Computed values

ferroelectric orthorhombic HfO₂, F_O–Ti_Hf complex, charge 0, spin 1/2, on the O site with 3 Hf at a mean 2.10 Å, about C1 symmetry, nucleus: F with 1 Ti at 2.15 Å and 2 Hf at 2.26 to 2.27 Å, part of the defect, 2.15 Å from the atom with the most spin
functional: DFT-HSE06
remark: the electron may be partly the host's own; in a test radical the isotropic part was over 25% off the all-electron value
smallest-magnitude ¹⁹F HFC tensor principal component: -11.3 MHz
principal fluorine-19 hyperfine coupling of intermediate magnitude: -16.2 MHz
largest-magnitude principal value of the ¹⁹F hyperfine tensor: 18.5 MHz
core spin-polarization component of the ¹⁹F isotropic HFCC: -2.44 MHz